DFT results

compound, case, theory, remark, "O K-edge XANES peak height (absolute cross section, peak 1 of 4) [Mb]", O K-edge absorption cross section at the 2nd of 4 peaks [Mb], O K-edge NEXAFS cross section at the 3rd of 4 maxima [Mb], O K-edge absorption cross section at the 4th of 4 peaks [Mb]
amorphous InGaZnO4 (a-InGaZnO4), "O atom (neighbours Ga at 1.85 Å (which has 4 O), Zn at 2.10 Å (4 O), Zn at 2.14 Å (5 O), In at 2.22 Å (4 O); 2.32 Å from the defect) at an O vacancy (charge 0; the missing O was bonded to 2 In, 1 Ga and 1 Zn; nearest metals In at 2.0 Å, In at 2.1 Å, Ga at 2.4 Å, Zn at 2.4 Å and In at 3.2 Å), 1 eV smearing, energy calibration from the experimental ZnO peak position", r²SCAN with a full core hole, not checked against measurements; a learned potential made the glass, 1.66, 0.50, 0.52, 0.40